{"compound": "O4PbZr", "space_group": "P2_1", "method": "r²SCAN", "net magnetization [μB/atom]": 0.00}
{"compound": "HfNb5", "space_group": "Cmmm", "method": "r²SCAN", "net magnetization [μB/atom]": 0.00}